Crystal; Case; Theory; Remark; Result
Pca21-phase HfO₂ with Ce on 12.5% of cation sites, the Ce dopants taking adjacent cation planes normal to the polar phase's c axis in succession; Hf₂₈Ce₄O₆₄ cell relaxed to zero stress, spatially uniform P reversal passing through the tetragonal configuration; GGA-PBEsol; not checked against measurements; "switching barrier 45.7 meV per formula unit; energy of the reversed state relative to the start, with the dopants left in place 0.0 meV per formula unit; spontaneous polarization (half the charge switched along c) 48.5 μC/cm²"
polar orthorhombic (Pca21) HfO₂ with Ce on 6.25% of the cation sites; +3% biaxially strained (111) film, disorder represented by a single Hf₃₀Ce₂O₆₄ SQS, concerted polarization flip, polar and spacer layers exchanging roles; r²SCAN; not checked against measurements; "switching barrier 19.2 meV per formula unit; energy of the reversed state relative to the start, with the dopants left in place 0.0 meV per formula unit; spontaneous polarization (half the charge switched along c) 38.9 μC/cm²"
La-doped wurtzite AlN with La on 16.7% of cation sites; (0001) layer, -2% biaxial strain, one quasi-random Al₄₀La₈N₄₈ structure, lowest polarization-inversion path found with no constraint on the path, 48 formula units; GGA-PBEsol; not checked against measurements; switching barrier 44.7 meV per formula unit
Sc-doped wurtzite GaN with Sc on 16.7% of cation sites; (0001) layer, -2% biaxial strain, one quasi-random Ga₄₀Sc₈N₄₈ structure, lowest polarization-inversion path found with no constraint on the path, 48 formula units; HSE06 on r2SCAN+rVV10 geometries; not checked against measurements; switching barrier 105.8 meV per formula unit